Simulation summary

crystal	system	theory	remark	initial-state O 1s binding-energy shift (relative to its element's mean in the defect-free film) [eV]	initial-state O 1s binding-energy shift (relative to the same atom without the defect) [eV]
amorphous Ga-Zn oxide (Ga:Zn = 2:1)	O atom (bonded to 3 Ga; 3.94 Å from the defect) at interstitial H (charge -1; as a hydroxyl; nearest metals Ga at 2.4 Å, Ga at 2.5 Å, Ga at 2.6 Å, Ga at 2.8 Å and Zn at 3.0 Å)	DFT-r2SCAN	not checked against measurements; a learned potential made the glass; metals trap two of the electrons; includes a lasting rearrangement of the glass; without the cell's charged background, about 0.2 eV higher per unit of positive charge; with the core hole its sign may differ	0.46	-0.08